Calculated properties

| Formula | Symmetry | Case | Method | Remark | Result |
|---|---|---|---|---|---|
| WTiC₂ (tungsten titanium carbide) | #187 | - | PBEsol | - | lattice constant a 3.579 Å; lattice constant c 4.233 Å; density 9.044 g/cm³; mean distance to the nearest neighbour 2.066 Å; shortest distance between two atoms 2.066 Å |
| Zr₃CN₂ | #11 | - | optB88-vdW | doubtful: it includes the strain energy of another functional's geometry | formation energy -1.71 eV per atom |
| Li4Zn4As3P | P-43m | Ag substituting for Zn, 1 in 8 | PBEsol | - | substitution energy 0.76 eV |
| ordered Rb₀.₅K₁.₅SeBr₆ | #115 | - | PET-OMat-S (machine-learned potential) | - | formation energy -1.04 eV per atom |